Computed values

KAuCl4 in P21/c, +2.4% uniaxial strain along [010] / DFT-PBEsol (remark: doubtful) / hole mass (harmonic mean over directions): 2.632 m_e